Simulation summary

At the r2SCAN level, an O atom (bonded to 2 In and 2 Zn; to 2 In and 1 Zn without the defect; 3.90 Å from the defect) at interstitial H (charge +1; as a hydroxyl; nearest metals Zn at 2.4 Å, Zn at 2.6 Å, Zn at 2.8 Å, Ga at 2.9 Å and In at 3.0 Å) in amorphous In-Ga-Zn oxide (In:Ga:Zn = 1:1:2) (remark: such values missed their lab check; a learned potential made the glass; includes a lasting rearrangement of the glass) shows an oxygen-17 quadrupolar coupling C_Q of -1.90 MHz and an asymmetry η_Q of the quadrupole coupling tensor of 0.70.